Crystal & Case & Theory & Remark & Result \\
\hline
the reaction Al(CH3CH(CH2)CH3)Br* → Al(CH3CH(CH2)CH3)* + Br* on Al/Sc-terminated Al3Sc(111) & - & RPBE//rev-vdW-DF2 & this method puts whole depositions too far uphill & reaction energy (each species adsorbed separately) -0.06 eV \\
bare Mo(110) & reaction MoO2Cl2 → MoO2Cl* + Cl* at a full inhibitor layer of (diethylamino)trimethylsilane (bound by SiMe3(NEt2) → C4H10N* + SiC3H9*; 1.3 per nm²), less one molecule per cell,, 1.54 nm² cell & r2SCAN+rVV10 & not checked against measurements & reaction energy (from the separated reactants to the adsorbed products) -5.83 eV \\
reaction Ru(cyclo[CH2CHCHCHCHCH])* → Ru* + cyclo[CH2CHCHCHCHCH]* on Ru(0001) precovered with 9.8 O per nm² & 1.02 nm² cell & RPBE//rev-vdW-DF2 & this method puts whole depositions too far uphill; the layer rearranges into a higher form than its reference, and a lower one may exist; an adsorbed state may be short-lived & reaction energy (each species adsorbed separately) 1.94 eV \\
the reaction Ti(C2H5)CpCl2* → Ti(C2H4)CpCl2* + H* on Al-terminated γ-TiAl(110) & - & optB88-vdW//rev-vdW-DF2 & this method puts whole depositions too far uphill & reaction energy (each species adsorbed separately) 0.18 eV \\
H/Si(100)-(2×1) with H-Si-Si-H dimers & etch step (*Si)2(*SiH)SiH + H(g) → (*Si)2SiH2 + *SiH• (H• breaking the Si-Si dimer bond; biaxially strained by -2%), 1.14 nm² cell & RPBE//r2SCAN+rVV10 & not checked against measurements & reaction energy (from the separated reactants to the product) -1.04 eV \\
a-SiO$_2$ with a surface OH coverage of 4.1 per nm² & reaction O-H* + Hf(NMe2)4 → O-Hf(NMe2)3* + HNMe2 (Hf(NMe2)4 = tetrakis(dimethylamido)hafnium) at a full inhibitor layer of dichlorodimethylsilane (bound by SiMe2Cl2 + H* → SiC2H6Cl* + HCl; 2.8 per nm²), 1.45 nm² cell & optB88-vdW//r2SCAN+rVV10 & not checked against measurements; one patch of a glass that a learned potential made; the slab has a lower form & reaction energy (from the separated reactants to the adsorbed products) -1.47 eV; reaction energy (from the separated reactants to the separated products) -1.07 eV \\
the reaction CH3CH* → CH3* + CH* on Ni/Si-terminated NiSi(010) (axes b < a < c) & - & rev-vdW-DF2 & not checked against measurements & reaction energy (each species adsorbed separately) -0.12 eV \\
the reaction Al(Me-amd)(CH3)* → Al(Me-amd)* + CH3* on Al/Rh-terminated RhAl(110) & Me-amd: N,N'-dimethylacetamidinate & r2SCAN+rVV10//rev-vdW-DF2 & this method puts whole depositions too far uphill & reaction energy (each species adsorbed separately) -0.09 eV \\